DFT results

Al1 O6 Ru1 Sr2 (space group Fm3̄m) by r2SCAN -> mean on-site interatomic force constant (IFC) for Sr 110 N/m, mean on-site interatomic force constant (IFC) for Al 247 N/m, mean on-site interatomic force constant (IFC) for Ru 611 N/m, mean on-site interatomic force constant (IFC) for O 200 N/m
F5 O2 Sc3 (space group Pnma) by r2SCAN -> mean on-site interatomic force constant (IFC) for Sc 264 N/m, mean on-site interatomic force constant (IFC) for O 222 N/m, mean on-site interatomic force constant (IFC) for F 122 N/m
O6 Rh1 Ru1 Sr1 (space group P312) by r2SCAN -> mean on-site interatomic force constant (IFC) for Sr 76 N/m, mean on-site interatomic force constant (IFC) for Rh 553 N/m, mean on-site interatomic force constant (IFC) for Ru 534 N/m, mean on-site interatomic force constant (IFC) for O 198 N/m
Br5 Cs1 Hg2 (space group P2₁/m) by r2SCAN+rVV10 -> mean on-site interatomic force constant (IFC) for Cs 20 N/m, mean on-site interatomic force constant (IFC) for Hg 104 N/m, mean on-site interatomic force constant (IFC) for Br 60 N/m
Sr2MgPtO6 (space group R-3) by r2SCAN -> mean on-site interatomic force constant (IFC) for Sr 84 N/m, mean on-site interatomic force constant (IFC) for Mg 159 N/m, mean on-site interatomic force constant (IFC) for Pt 790 N/m, mean on-site interatomic force constant (IFC) for O 182 N/m
Au1 Ge1 S1 (space group Pmn2₁) by r2SCAN -> mean on-site interatomic force constant (IFC) for Au 120 N/m, mean on-site interatomic force constant (IFC) for Ge 140 N/m, mean on-site interatomic force constant (IFC) for S 94 N/m
kukharenkoite-(Ce) (Ba₂Ce(CO₃)₃F) by r2SCAN+U -> mean on-site interatomic force constant (IFC) for Ba 99 N/m, mean on-site interatomic force constant (IFC) for Ce 179 N/m, mean on-site interatomic force constant (IFC) for C 895 N/m, mean on-site interatomic force constant (IFC) for O 381 N/m, mean on-site interatomic force constant (IFC) for F 58 N/m
Cr1 Mg2 N4 Sr1 (space group Pmn2₁) by r2SCAN -> mean on-site interatomic force constant (IFC) for Sr 131 N/m, mean on-site interatomic force constant (IFC) for Mg 156 N/m, mean on-site interatomic force constant (IFC) for Cr 699 N/m, mean on-site interatomic force constant (IFC) for N 253 N/m
KGdPdO3 (space group C2/m) by r2SCAN -> mean on-site interatomic force constant (IFC) for K 48 N/m, mean on-site interatomic force constant (IFC) for Gd 189 N/m, mean on-site interatomic force constant (IFC) for Pd 348 N/m, mean on-site interatomic force constant (IFC) for O 164 N/m
B2 Ir3 Y1 (space group P6/mmm) by r2SCAN -> mean on-site interatomic force constant (IFC) for Y 110 N/m, mean on-site interatomic force constant (IFC) for Ir 230 N/m, mean on-site interatomic force constant (IFC) for B 147 N/m
Cl5 Cs3 Zn1 (space group I4/mcm) by r2SCAN+rVV10 -> mean on-site interatomic force constant (IFC) for Cs 29 N/m, mean on-site interatomic force constant (IFC) for Zn 135 N/m, mean on-site interatomic force constant (IFC) for Cl 54 N/m
2H-chromium diselenide by r2SCAN+rVV10 -> mean on-site interatomic force constant (IFC) for Cr 212 N/m, mean on-site interatomic force constant (IFC) for Se 133 N/m
Cu1 S3 Sb1 (space group R3̄) by r2SCAN+rVV10 -> mean on-site interatomic force constant (IFC) for Cu 102 N/m, mean on-site interatomic force constant (IFC) for Sb 203 N/m, mean on-site interatomic force constant (IFC) for S 135 N/m
calcium tartrate (space group C222₁) by r2SCAN -> mean on-site interatomic force constant (IFC) for Ca 122 N/m, mean on-site interatomic force constant (IFC) for H 234 N/m, mean on-site interatomic force constant (IFC) for C 818 N/m, mean on-site interatomic force constant (IFC) for O 446 N/m
orthorhombic SrNbO₃ by r2SCAN -> mean on-site interatomic force constant (IFC) for Sr 72 N/m, mean on-site interatomic force constant (IFC) for Nb 417 N/m, mean on-site interatomic force constant (IFC) for O 176 N/m
Co1 O8 Sr4 Ta1 (space group Cmmm) by r2SCAN+U -> mean on-site interatomic force constant (IFC) for Sr 122 N/m, mean on-site interatomic force constant (IFC) for Co 438 N/m, mean on-site interatomic force constant (IFC) for Ta 560 N/m, mean on-site interatomic force constant (IFC) for O 194 N/m
magnesium chloride diammoniate (space group Imma) by r2SCAN+rVV10 -> mean on-site interatomic force constant (IFC) for Mg 122 N/m, mean on-site interatomic force constant (IFC) for N 810 N/m, mean on-site interatomic force constant (IFC) for H 271 N/m, mean on-site interatomic force constant (IFC) for Cl 58 N/m
ZnIn2Se3S (space group P1) by r2SCAN+rVV10 -> mean on-site interatomic force constant (IFC) for Zn 98 N/m, mean on-site interatomic force constant (IFC) for In 149 N/m, mean on-site interatomic force constant (IFC) for Se 124 N/m, mean on-site interatomic force constant (IFC) for S 129 N/m
La1 S3 Sc1 (space group Pnma) by r2SCAN -> mean on-site interatomic force constant (IFC) for La 106 N/m, mean on-site interatomic force constant (IFC) for Sc 139 N/m, mean on-site interatomic force constant (IFC) for S 104 N/m
alpha-potassium erbium tungstate by r2SCAN -> mean on-site interatomic force constant (IFC) for K 41 N/m, mean on-site interatomic force constant (IFC) for Er 220 N/m, mean on-site interatomic force constant (IFC) for W 824 N/m, mean on-site interatomic force constant (IFC) for O 263 N/m
manganese(II) metaphosphate (space group C2/c) by r2SCAN+U -> mean on-site interatomic force constant (IFC) for Mn 149 N/m, mean on-site interatomic force constant (IFC) for P 1016 N/m, mean on-site interatomic force constant (IFC) for O 386 N/m
Sn4As3 (space group R-3m) by r2SCAN+rVV10 -> mean on-site interatomic force constant (IFC) for Sn 68 N/m, mean on-site interatomic force constant (IFC) for As 81 N/m
Ge1 S1 Se1 (space group Pmm2) by r2SCAN+rVV10 -> mean on-site interatomic force constant (IFC) for Ge 227 N/m, mean on-site interatomic force constant (IFC) for Se 133 N/m, mean on-site interatomic force constant (IFC) for S 136 N/m
Bi2 O6 Te1 (space group P2₁/c) by r2SCAN -> mean on-site interatomic force constant (IFC) for Bi 214 N/m, mean on-site interatomic force constant (IFC) for Te 734 N/m, mean on-site interatomic force constant (IFC) for O 204 N/m
NaCl-type strontium oxide by r2SCAN -> mean on-site interatomic force constant (IFC) for Sr 123 N/m, mean on-site interatomic force constant (IFC) for O 90 N/m
Ga4 Ni1 Y1 (space group Cmcm) by r2SCAN -> mean on-site interatomic force constant (IFC) for Y 108 N/m, mean on-site interatomic force constant (IFC) for Ni 146 N/m, mean on-site interatomic force constant (IFC) for Ga 98 N/m
Ge2 Pd2 Tb1 (space group I4/mmm) by r2SCAN -> mean on-site interatomic force constant (IFC) for Tb 68 N/m, mean on-site interatomic force constant (IFC) for Pd 105 N/m, mean on-site interatomic force constant (IFC) for Ge 150 N/m
FeB-type YNi by r2SCAN -> mean on-site interatomic force constant (IFC) for Y 87 N/m, mean on-site interatomic force constant (IFC) for Ni 66 N/m
In1 La1 S3 (space group P2₁/m) by r2SCAN+rVV10 -> mean on-site interatomic force constant (IFC) for La 100 N/m, mean on-site interatomic force constant (IFC) for In 152 N/m, mean on-site interatomic force constant (IFC) for S 105 N/m
K2NiF4-type Rb₂NiF₄ by r2SCAN+U -> mean on-site interatomic force constant (IFC) for Rb 51 N/m, mean on-site interatomic force constant (IFC) for Ni 219 N/m, mean on-site interatomic force constant (IFC) for F 82 N/m
Ba2SnBiAs (space group P21/m) by r2SCAN+rVV10 -> mean on-site interatomic force constant (IFC) for Ba 56 N/m, mean on-site interatomic force constant (IFC) for Sn 104 N/m, mean on-site interatomic force constant (IFC) for Bi 57 N/m, mean on-site interatomic force constant (IFC) for As 93 N/m
Ga2 I8 Mg1 (space group C2/m) by r2SCAN+rVV10 -> mean on-site interatomic force constant (IFC) for Mg 55 N/m, mean on-site interatomic force constant (IFC) for Ga 145 N/m, mean on-site interatomic force constant (IFC) for I 65 N/m